Computed values

Q: What does DFT-r2SCAN give for the HfNb/zirconia interface (remark: a learned potential made the glass; this method failed a lab check: effective work function on HfO₂)?
A: The effective work function is 3.79 eV.

Q: What does r2SCAN+rVV10 give for thallium(0001)/scheelite-type strontium molybdate (001) (remark: this method failed a lab check: a work of adhesion's change between two substrates)?
A: The work of interfacial separation per unit area is 0.370 J m-2, the adhesion energy Wad (capped at twice the metal's surface energy) is 0.373 J m-2 and the wetting angle is 102 deg.

Task: estimate the r2SCAN+rVV10 result for scandium arsenide (100) [Fm-3m]/Ca4P2O(001) [I4/mmm].
Answer: shortest interfacial contact distance 2.77 Å and interface dipole Δ 1.32 eV

Q: What does r2SCAN+rVV10 give for I4/mcm Ta2B(101) on R-3m Bi3Se4(0001)?
A: The interface separation energy is 2.93 J m-2, the shortest interfacial contact distance is 2.33 Å and the V_CPD is -1.28 eV.